Calculated properties

PBEsol run on PdSiGe [I-4m2] (remark: without LO-TO splitting) finished: maximum zone-center phonon frequency (no LO-TO splitting) = 228 cm^-1
GFN1-xTB (tight binding) run on 2H-Ag, +1% equibiaxial strain in (0001), other strain components zero (remark: without LO-TO splitting) finished: maximum zone-center phonon frequency (no LO-TO splitting) = 156 cm^-1